| formula | case | method | remark | Schottky barrier for electrons ΦBn (P away from the contact) [eV] | electron barrier Φe at the interface with positive bound polarization charge [eV] | hole barrier height for polarization directed away from the interface [eV] | hole injection barrier at the electrode to which the polarization points [eV] |
|---|---|---|---|---|---|---|---|
| polar orthorhombic Hf₀.₅Zr₀.₅O₂(111) thin film (space group Pca2_1) with palladium (111) top and bottom electrodes shorted together | thickness = 6 cation planes, ordered alloy configuration, misfit strain applied to the fcc Pd electrodes, abrupt interfaces and a single domain assumed, polarization w.r.t. nonpolar cubic fluorite | PBEsol with a finer k-mesh on r2SCAN+rVV10 geometries | the same calculation in HSE06 missed its lab check | 2.08 | 1.93 | 1.94 | 2.09 |
| short-circuited CoSi₂(111)/wz-Al₀.₆₇Sc₀.₃₃N(0001)/CoSi₂(111) heterostructure with each electrode terminated by its Si plane | 8 cation planes thick, ordered alloy with zigzag chains of the rarer cation, fluorite-type CoSi2 strained to fit the film, abrupt single-domain model | LDA on r2SCAN+rVV10 geometries | the same calculation in HSE06 missed its lab check; an electrode reconstructed | 0.69 | 0.80 | 2.10 | 1.99 |
| wurtzite-phase AlN(0001) layer between two platinum (111) contacts held at the same potential | 6-cation-layer film, fcc Pt electrodes strained to the film's lattice, monodomain, sharp interfaces | RPBE on r2SCAN+rVV10 geometries | the same calculation in HSE06 missed its lab check; the film is so thin that its interfaces distort its middle; an electrode reconstructed | 3.05 | 3.06 | 1.29 | 1.27 |
| shorted Hf₀.₅Zr₀.₅O₂ FeCAP (Pca21 phase, (001) orientation) with CoSi₂(110) on both sides | 8-cation-layer single-domain film, chemically ordered alloy, fluorite-type CoSi₂ electrodes strained to match it, atomically abrupt interfaces, cubic fluorite as the polarization reference | HSE06 band edges on the r2SCAN+rVV10 line-up | this method missed its lab check | 2.08 | 2.18 | 3.73 | 3.63 |
| a shorted capacitor of wurtzite Al0.67Sc0.33N (0001) between Co-ended CoAl(001) electrodes | 8 cation planes thick, ordered alloy with zigzag chains of the rarer cation, CsCl-type CoAl strained to fit the film, abrupt single-domain model | HSE06 band edges on the r2SCAN+rVV10 line-up | this method missed its lab check; sensitive to spin | 1.98 | 0.74 | 1.93 | 3.17 |
| (001)-oriented polar orthorhombic Hf₀.₅Zr₀.₅O₂ (space group Pca2_1) between short-circuited (110)-oriented tungsten electrodes | 8 cation planes thick, ordered alloy, bcc W strained to fit the film, abrupt single-domain model, polarization counted from cubic fluorite, with 1/2 O removed and 1/2 F added for each outermost cation at its top interface, polarized away from the top interface | LDA on r2SCAN+rVV10 geometries | the same calculation in HSE06 missed its lab check | 1.09 | 1.55 | 2.91 | 2.45 |
| a shorted capacitor of tetragonal (P4mm) PbTiO3 (001) between SrO-ended SrRuO3(001) electrodes | 17 cation planes thick, ending in TiO2, cubic perovskite SrRuO3 strained to fit the film, abrupt single-domain model, with Zr in place of all the outermost cations at its top interface, polarized away from the top interface | HSE06 band edges on the r2SCAN+rVV10 line-up | this method missed its lab check; sensitive to spin; carriers spilled into the film in r2SCAN+rVV10, so barriers and fields reflect a pinned band edge, not the interface | 1.46 | 0.11 | 1.41 | 2.77 |
| tetragonal (P4mm) PbTiO₃(001) sandwiched between VO₂-terminated SrVO₃(001) electrodes under short-circuit conditions | film: 17 cation layers, termination: PbO, electrodes: SrVO₃ (cubic perovskite) strained to the film, model: abrupt single-domain | RPBE on r2SCAN+rVV10 geometries | the same calculation in HSE06 missed its lab check; carriers spilled into the film in r2SCAN+rVV10, so barriers and fields reflect a pinned band edge, not the interface | 0.60 | -0.40 | 1.13 | 2.14 |
| polar orthorhombic Hf₀.₅Zr₀.₅O₂(001) thin film (space group Pca2_1) with molybdenum (001) top and bottom electrodes shorted together | 8 cation monolayers, no alloy disorder, single-domain state, abrupt contacts to bcc Mo strained onto the film, P defined relative to centrosymmetric cubic fluorite | PBEsol with a finer k-mesh on r2SCAN+rVV10 geometries | the same calculation in HSE06 missed its lab check; the electrode is strained by up to 5.6% | 1.25 | 1.51 | 2.78 | 2.52 |
| a shorted capacitor of polar (Pca21) ZrO2 (111) between Si-ended CoSi2(111) electrodes | 6 cation planes thick, fluorite-type CoSi2 strained to fit the film, abrupt single-domain model, polarization counted from cubic fluorite | RPBE on r2SCAN+rVV10 geometries | the same calculation in HSE06 missed its lab check | 1.18 | 1.28 | 2.77 | 2.68 |
| (111)-oriented polar orthorhombic Hf₀.₅Zr₀.₅O₂ (space group Pca2_1) between short-circuited (0001)-oriented ruthenium electrodes | 6 cation planes thick, ordered alloy, hcp Ru strained to fit the film, abrupt single-domain model, polarization counted from cubic fluorite, with Y in place of all the outermost cations and 1/2 O removed for each outermost cation at its top interface, polarized toward the top interface | PBEsol with a finer k-mesh on r2SCAN+rVV10 geometries | the same calculation in HSE06 missed its lab check | 1.51 | 1.78 | 2.45 | 2.18 |
| a shorted capacitor of tetragonal (P4mm) PbTiO3 (001) between TiN(001) electrodes | 17 cation planes thick, ending in TiO2, rock-salt TiN strained to fit the film, abrupt single-domain model | HSE06 band edges on the r2SCAN+rVV10 line-up | this method missed its lab check; the electrode is strained by up to 8.1%; sensitive to the k-mesh; carriers spilled into the film in r2SCAN+rVV10, so barriers and fields reflect a pinned band edge, not the interface | 0.45 | 0.06 | 2.39 | 2.78 |
| a shorted capacitor of tetragonal (P4mm) BaTiO3 (001) between V(001) electrodes | 16 cation planes thick, ending in TiO2 below and BaO above, bcc V strained to fit the film, abrupt single-domain model, polarized away from the top interface | r2SCAN+rVV10 | the same calculation in HSE06 missed its lab check; the electrode is strained by up to 5.9%; carriers spilled into the film in r2SCAN+rVV10, so barriers and fields reflect a pinned band edge, not the interface | -0.39 | -0.04 | 2.61 | 2.26 |
| short-circuited HfN(111)/wz-AlN(0001)/HfN(111) heterostructure with each electrode terminated by its Hf plane | single-domain film of 8 cation layers, sharp interfaces, rocksalt HfN electrodes strained to the film lattice | self-consistent HSE06 on r2SCAN+rVV10 geometries | the same calculation in HSE06 missed its lab check; a hybrid is unreliable in the metal | 0.80 | 2.53 | 4.91 | 3.18 |
| a shorted capacitor of wurtzite Ga0.67Sc0.33N (0001) between Pt(111) electrodes | 8 cation planes thick, ordered alloy with zigzag chains of the rarer cation, fcc Pt strained to fit the film, abrupt single-domain model | PBEsol on r2SCAN+rVV10 geometries | the same calculation in HSE06 missed its lab check | 1.82 | 2.08 | 1.23 | 0.97 |
| short-circuited WSi₂/o-HfO₂/WSi₂ heterostructure (polar Pca2_1 phase, Si-terminated electrodes, all layers (001)-oriented) | 8 cation planes thick, tetragonal WSi2 strained to fit the film, abrupt single-domain model, polarization counted from cubic fluorite | RPBE on r2SCAN+rVV10 geometries | the same calculation in HSE06 missed its lab check | 1.75 | 2.39 | 2.87 | 2.23 |